crystal; space group; case; theory; remark; result
zinc-blende SiGe; -; H–B defect pair (Hᵢ–B_Ge), an ordered alloy, in its lowest form at each charge; HSE06 hybrid DFT; "the pair may not be bound; a charge isn't stable at this strain; not checked against measurements"; transition level above the valence band top at +2% biaxial strain in the (001) plane in the most favourable orientation (0/-2) 0.832 eV
Cu2O; Pn-3m; N on O's site, in its lowest form at each charge; HSE06 hybrid DFT; "the supercell may bias an open shell's anisotropy; a charge isn't stable at this strain; not checked against measurements"; transition level above the valence band top at +2% biaxial strain in the (001) plane in the most favourable orientation (+1/0) -0.072 eV
diamond (carbon); -; substitutional Ru dopant (RuC), in its lowest form at each charge; HSE06 hybrid DFT; a charge isn't stable at this strain; transition level above the valence band top at +2% biaxial strain in the (001) plane in the most favourable orientation (+1/0) -0.091 eV
ZB gallium arsenide; -; Cu dopant on a Ga site (CuGa), in its lowest form at each charge; HSE06 hybrid DFT; a charge isn't stable at this strain; transition level above the valence band top at +2% biaxial strain in the (001) plane in the most favourable orientation (0/-1) -0.023 eV
diamond cubic silicon; Fd3̄m, no. 227; substitutional Be dopant (BeSi), in its lowest form at each charge; HSE06 hybrid DFT; "the spin is unsure; a charge isn't stable at this strain"; "transition level above the valence band top at +2% biaxial strain in the (001) plane in the most favourable orientation (0/-1) -0.062 eV; transition level above the valence band top at -1% strain under uniaxial stress along [110] in the most favourable orientation (0/-1) -0.005 eV"